With r2SCAN+rVV10//rev-vdW-DF2, we obtain for NO on the (0001) surface of ruthenium precovered with 4.9 C2H5 species per nm² (slab cell with a surface area of 1.02 nm²) (remark: the same calculation in rev-vdW-DF2 missed its lab check on clean surfaces; the layer has a lower arrangement that the search missed; the search may have missed a lower arrangement of the layer) a surface binding energy of the adsorbate, Eb (negative if bound) of -3.03 eV and a shift in adsorption energy vs. the clean surface (positive if weaker) of -0.13 eV.